First-principles data

* YFe$_{10}$Ge$_2$ in Immm, No. 71, compare: mixture: RPBE against the same mixture RPBE energy relative to the mixture of competing phases 28 meV atom⁻¹
* calcite-type aluminium orthoborate, compare: mixture: RPBE against the same mixture relaxed again RPBE energy relative to the mixture of competing phases 61 meV atom⁻¹
* Zr2AgB3 in R-3m, compare: mixture: RPBE against the same mixture relaxed again RPBE energy relative to the mixture of competing phases 31 meV atom⁻¹
* NdTm$_4$OsTe$_4$ in Cm, No. 8, compare: mixture: RPBE against the same mixture relaxed again RPBE energy relative to the mixture of competing phases 60 meV atom⁻¹
* Fr2NaInCl6 in Fm-3m, compare: mixture: RPBE against the same mixture relaxed again RPBE energy relative to the mixture of competing phases 4 meV atom⁻¹